Al8Ni3Co (No. 123) by r2SCAN => density of states within about 0.4 eV of the Fermi level 0.470 states/eV per atom
ReMo3S8 (No. 187) by GFN1-xTB (tight binding) (remark: doubtful: it relaxed to a cell whose proportions differ from the given one's by over 8%) => density of states within about 0.4 eV of the Fermi level 0.203 states/eV per atom, shear modulus (Hill average) 18.79 GPa, Young's modulus (Hill average) 50.46 GPa, elastic constant C11 134.7 GPa, elastic constant C12 61.20 GPa, elastic constant C13 11.89 GPa
VTiO4 (No. 7) by r2SCAN => density of states within about 0.4 eV of the Fermi level 0.297 states/eV per atom, spin polarisation near the Fermi level 99.44 %, largest spin moment on one atom 1.012 μB
Ni4YYb3Sb4 (No. 215), at 12 GPa by r2SCAN => density of states within about 0.4 eV of the Fermi level 1.583 states/eV per atom, spin polarisation near the Fermi level -61.76 %, largest spin moment on one atom 0.478 μB
NbTi2N3 (No. 71) by rev-vdW-DF2 => density of states within about 0.4 eV of the Fermi level 0.430 states/eV per atom, energy relative to the Pmmm order -9.220 meV/atom
Ta2SrLi2Te7 (No. 139) by PBEsol => density of states within about 0.4 eV of the Fermi level 0.460 states/eV per atom
IrRuO4 (No. 113), +3% (110) biaxial strain, out-of-plane dimension fixed by r2SCAN => density of states within about 0.4 eV of the Fermi level 0.493 states/eV per atom, energy relative to the unstrained cell 41.91 meV/atom, mean in-plane stress, positive in tension 19.93 GPa
ZrTi3Si4 (P21/m), +2.25% uniaxial strain along [010] by TPSS (remark: doubtful: the average over energy may be far from the value at the Fermi level itself, and can even change the other way) => density of states within about 0.4 eV of the Fermi level 0.386 states/eV per atom
W2Re2S7Se (P3m1) by r2SCAN => density of states within about 0.4 eV of the Fermi level 0.377 states/eV per atom
klockmannite CuSe (No. 194) by PBE+D3(BJ) => density of states within about 0.4 eV of the Fermi level 0.332 states/eV per atom
TiMo2Co2Si3 (Cmcm) by LDA => density of states within about 0.4 eV of the Fermi level 0.536 states/eV per atom
Nb3SnPb2O9 (No. 164) by PBE => density of states within about 0.4 eV of the Fermi level 0.380 states/eV per atom
Na2NiCl4 (I41/amd), spins alternating (001) planes by PBEsol (remark: doubtful) => density of states within about 0.4 eV of the Fermi level 0.537 states/eV per atom
PdPtCo2 (No. 47), ↑↓↑↓ spin stacking of (001) planes by PBE => density of states within about 0.4 eV of the Fermi level 1.642 states/eV per atom, largest spin moment on one atom 1.814 μB
Si2CGe (No. 156), under uniaxial strain of +2.25% in the [1-100] direction, other dimensions fixed by PBEsol => density of states within about 0.4 eV of the Fermi level 0.224 states/eV per atom, energy relative to the unstrained cell 3.262 meV/atom, uniaxial stress, positive in tension 3.196 GPa
L12 AlFe3, ferromagnetic order by LDA => density of states within about 0.4 eV of the Fermi level 0.650 states/eV per atom, spin polarisation near the Fermi level -44.01 %, largest spin moment on one atom 2.362 μB [observed: AlFe3 (bcc, CsCl superlattice): ordered moment = 2.14 μB (for Fe, Fe II site)]
MgMn4O8 (R-3m), no spin by PBE (remark: doubtful) => density of states within about 0.4 eV of the Fermi level 1.245 states/eV per atom
W3NbS8 (No. 25), (010) biaxial strain, ε = +1.2% by PBE+D3(BJ) => density of states within about 0.4 eV of the Fermi level 0.225 states/eV per atom, energy relative to the unstrained cell 4.526 meV/atom, mean in-plane stress, positive in tension 3.278 GPa
Nb6AsP5 (No. 44), uniaxially strained by +0.8% along [010] by PBEsol => density of states within about 0.4 eV of the Fermi level 0.264 states/eV per atom, energy relative to the unstrained cell 0.705 meV/atom, uniaxial stress, positive in tension 1.936 GPa
ordered ReVS3.5Se0.5 (No. 6) by revPBE => density of states within about 0.4 eV of the Fermi level 0.539 states/eV per atom
Ni (Fm-3m), no spin by PBEsol (remark: doubtful) => density of states within about 0.4 eV of the Fermi level 2.118 states/eV per atom
Bi2Rh (No. 14), (001) biaxial strain, ε = +3% by PBEsol => density of states within about 0.4 eV of the Fermi level 0.407 states/eV per atom, energy relative to the unstrained cell 23.35 meV/atom, mean in-plane stress, positive in tension 4.917 GPa
Th5Sb3 (No. 193), at 8 GPa by r2SCAN+D3(BJ)-ATM => density of states within about 0.4 eV of the Fermi level 0.961 states/eV per atom
TiCrCAs (No. 160) by revPBE => density of states within about 0.4 eV of the Fermi level 0.764 states/eV per atom
CuLaBaBO5 (No. 100), +3% [001]/[100] shear strain by optB88-vdW => density of states within about 0.4 eV of the Fermi level 0.105 states/eV per atom
Cu8SbAs3 (Amm2), -0.5% biaxial strain in the (010) plane by r2SCAN => density of states within about 0.4 eV of the Fermi level 0.300 states/eV per atom, energy relative to the unstrained cell 0.474 meV/atom, mean in-plane stress, positive in tension -1.033 GPa
TaBi2SbO10 (P4mm) by PBEsol => density of states within about 0.4 eV of the Fermi level 0.237 states/eV per atom
RuWO4 (No. 113), (001) biaxial strain, ε = +3% by PBE => density of states within about 0.4 eV of the Fermi level 0.356 states/eV per atom
Pt3Cu4Al5 (Cmm2) by PBE => density of states within about 0.4 eV of the Fermi level 0.326 states/eV per atom
Cu6Sn5 (C2/c), -3% biaxial strain in the (001) plane by LDA => density of states within about 0.4 eV of the Fermi level 0.307 states/eV per atom, energy relative to the unstrained cell 17.56 meV/atom, mean in-plane stress, positive in tension -5.417 GPa
NbAsP (No. 8), uniaxially strained by -2.25% along [010] by PBEsol => density of states within about 0.4 eV of the Fermi level 0.162 states/eV per atom, energy relative to the unstrained cell 6.064 meV/atom, uniaxial stress, positive in tension -4.941 GPa
TaSe2 (No. 205) by PBEsol => density of states within about 0.4 eV of the Fermi level 0.991 states/eV per atom